Computed values

Formula & Case & Theory & Remark & Result \\
\hline
gaseous CoF2Cl & name: chlorodifluorocobalt & ωB97M-V//ωB97X-D3(BJ) & - & negative-ion energy change on relaxing from the neutral's geometry -0.40 eV \\
H_i in a-In-Zn-O (In:Zn = 2:1) & Fermi energy at E$_{C}$, chemical potential set by ½H$_{2}$ & DFT (r2SCAN) & a learned potential made the glass; the activation energy is too high, to judge by measurements & σ over samples of min E$_{f}$ + E$_{m}$ (long-range), charge +1 0.04 eV \\
Si–F bond breaking by HF-assisted water attack on the Si(OSiH$_{3}$)(OH)$_{2}$–F cluster model of fluorinated SiO$_{2}$ in aqueous media & 3 additional explicit water molecules, 1 M etchant, associative mechanism & PBE0-D3(BJ)/SMD//B3LYP-D4 & this method missed its lab check & Gibbs free energy barrier at 25 °C (largest rise from the reactants or any preceding minimum) 75.8 kJ mol⁻¹; base-10 logarithm of the per-bond Eyring rate in s⁻¹ at 25 °C and an etchant concentration of 1 mol L⁻¹ -0.5 \\
Cu2O(100) with 5.6 bridging OH per nm² (a model of copper's native oxide), carrying the product of Mo(CO)6 → Mo(CO)5* + CO & reaction Mo(CO)5* + H2 → Mo(CO)5(H2) (which leaves the surface), A = 1.43 nm², P = 10 Pa & transition-state theory on HSE06-D3(BJ)//r²SCAN+rVV10 & not checked against measurements; an upper limit & Arrhenius activation energy referenced to the adsorbed state at 250 °C 0.81 eV; log10 of the first-order rate constant for reaction of the adsorbed species, in s⁻¹, at 250 °C 3.0; log10 of the rate constant of the reverse reaction in s⁻¹ at 250 °C 10.3; base-10 logarithm of the reactive sticking coefficient, 250 °C -8.9 \\
gas-phase reaction SiMeCl3 + HF → SiMeFCl2 + HCl & - & r²SCAN-D4//PBE0-D3(BJ) & - & ΔH(298 K) of reaction -52.2 kJ mol⁻¹ \\
NH$_{3}$* + O* -> NH$_{2}$* + OH* on Rh (211) & - & optB88-vdW//rev-vdW-DF2 & the same calculation in rev-vdW-DF2 missed its lab check; a lower minimum lies just before the saddle & activation energy relative to the separately adsorbed reactants 0.73 eV \\
the reaction Mo(cyclo[C(CHCH3)CHCHCHCHCH])(PhEt)* → Mo(PhEt)* + cyclo[C(CHCH3)CHCHCHCHCH]* on Mo(111) & PhEt: ethylbenzene & harmonic transition-state theory on rev-vdW-DF2 & this method missed its lab check on barriers; the barrier may be too low, as DFT didn't follow the whole path & log10(k$_{1}$/s⁻¹), forward step, T = 200 °C 7.7; log10(k$_{1}$/s⁻¹), forward step, T = 300 °C 8.6; log10(k$_{1}$/s⁻¹), forward step, T = 400 °C 9.2; log10 of the reverse rate constant in s⁻¹ at 300 °C, per site at unit coverages 6.7 \\
2H-AlN & Pb substituting for Al (PbAl), net charge +1 e & hybrid DFT (HSE06) & from a small supercell, whose images affect the defect strongly & on-site IFC of Pb (softest axis) 23.6 eV/Å²; intermediate principal on-site spring constant k$_{mid}$ of lead 25.7 eV/Å²; on-site force constant of Pb along the stiffest direction 25.7 eV/Å² \\
the D513 Ni2Al3(11-20) / 7 atomic planes of Ta-terminated rock-salt TaN(111) / D513 Ni2Al3(11-20) junction & listed from the bottom up, matched at 4:16:4 surface cells, strained by up to 2.1%, close-packed rows parallel & DFT (r2SCAN) & an idealized interface & vertical distance between the facing atomic planes of TaN and the Ni$_{2}$Al$_{3}$ below it 2.19 Å; shortest Al-N contact at the bottom TaN-on-Ni$_{2}$Al$_{3}$ interface 3.53 Å; shortest Al-Ta contact at the bottom TaN-on-Ni$_{2}$Al$_{3}$ interface 2.64 Å; shortest Ni-N contact at the bottom TaN-on-Ni$_{2}$Al$_{3}$ interface 3.32 Å; shortest Ni-Ta contact at the bottom TaN-on-Ni$_{2}$Al$_{3}$ interface 2.51 Å \\
Si(111) capped by a monolayer of H, one on each topmost Si & etch step (*Si)3SiH + HF(g) + H2O(g) → (*Si)3SiF + H2(g) + H2O(g) (HF replacing H, with H2O as the proton's relay), cell area 1.15 nm² & transition-state theory on rev-vdW-DF2//r²SCAN+rVV10 & r2SCAN+rVV10 missed its lab check on barriers & log10 k$_{ads}$→TS (s⁻¹) at 25 °C, adsorbed state as reactant -6.8; log10 k$_{ads}$→TS (s⁻¹) at 250 °C, adsorbed state as reactant 0.5; log10 k$_{ads}$→TS (s⁻¹) at 600 °C, adsorbed state as reactant 4.4 \\
Ta adatom on CuAl$_{2}$-structured Ta$_{2}$Si(211) with Si termination & ideal truncation of the bulk crystal & RPBE + transition-state theory with r²SCAN vibrations & the same calculation in r2SCAN missed its lab check on pure metals' adatoms; its lowest form is Ta on Si's site plus Si adatom; another, rearranged cut of this plane is lower; this ideal face wouldn't be stable in equilibrium & log10 of the defect diffusion coefficient in cm²/s at 300 °C perpendicular to [$\bar{1}$11] -20.9; base-10 logarithm of the surface mass-transport coefficient δD in cm³ s⁻¹ across [$\bar{1}$11] at 100 °C, stoichiometric material -53.6; base-10 logarithm of the surface mass-transport coefficient δD in cm³ s⁻¹ across [$\bar{1}$11] at 300 °C, stoichiometric material -38.2; base-10 logarithm of the surface mass-transport coefficient δD in cm³ s⁻¹ across [$\bar{1}$11] at 400 °C, stoichiometric material -33.9 \\
bare Ru(0001) & methoxo(methyl)bis(methylcyclopentadienyl)hafnium adsorbed on a full inhibitor layer of (dimethylamino)trimethylsilane (bound by SiMe3(NMe2) → SiC5H14N* + ½ H2; 1.9 per nm²), 1.57 nm² cell & transition-state theory on optB88-vdW//r²SCAN+rVV10 & not checked against measurements; with estimated vibrations & log10 of the first-order rate constant for molecular desorption in s⁻¹ at 150 °C 10.0; log10 of the first-order rate constant for molecular desorption in s⁻¹ at 250 °C 11.7; log10 of the first-order rate constant for molecular desorption in s⁻¹ at 350 °C 12.8 \\
a free-standing (011) film of 12 cation layers cut from polar orthorhombic (Pca21) ZrO2 & polar axis c, with 1 × (F⁻ added on the positive face and O replaced by F on the negative face) per 38 Å² cell & r²SCAN+rVV10 & not checked against measurements & average Bader charge per cation in cation layer 7 from the P+ surface 2.68 e; average Bader charge per cation in cation layer 8 from the P+ surface 2.68 e; average Bader charge per cation in cation layer 9 from the P+ surface 2.68 e; average Bader charge per cation in cation layer 10 from the P+ surface 2.68 e; average Bader charge per cation in cation layer 11 from the P+ surface 2.70 e; average Bader charge per cation in cation layer 12 from the P+ surface 2.63 e \\
Cu(111) with adsorbed TiI4 and no other surface species or termination layer & molecular adsorbate, areal density 1.14 nm⁻² & r²SCAN+rVV10 & - & closest bonding distance of adsorbate Ti to surface Cu 2.35 Å; closest bonding distance of adsorbate I to surface Cu 2.63 Å; largest-magnitude change in I-Ti bond length on adsorption (signed) 0.368 Å \\
antipolar orthorhombic (Pbca) ZrO2 with Be on 9.38% of the cation sites and compensating vacancies on 4.69% of the O sites & stress-free, one quasi-random Zr29Be3O61 cell & r²SCAN+rVV10 & not checked against measurements & short lattice constant of the pseudocubic cell 5.063 Å; length of the middle pseudocubic axis 5.086 Å; longest pseudocubic lattice constant 5.217 Å \\
low-density amorphous InGaZnO$_{4}$ (4.75 g/cm³) & O atom (neighbours Zn at 1.91 Å (which has 3 O), In at 2.07 Å (5 O), In at 2.15 Å (3 O); 2.88 Å from the defect) at an O vacancy holding one H (charge 0; as H on metal; the missing O was bonded to 2 In, 1 Ga and 1 Zn; nearest metals Zn at 2.0 Å, Ga at 2.2 Å, In at 2.6 Å, In at 2.9 Å and Ga at 3.2 Å) & LAK on r²SCAN geometries & not checked against measurements; a learned potential made the glass; this form is never the stable one in HSE06 & isotropic ¹⁷O hyperfine constant a$_{iso}$ -134 MHz; ¹⁷O hyperfine tensor eigenvalue closest to zero -125 MHz; oxygen-17 principal hyperfine parameter A of intermediate magnitude -126 MHz; ¹⁷O hyperfine tensor eigenvalue of greatest magnitude -151 MHz \\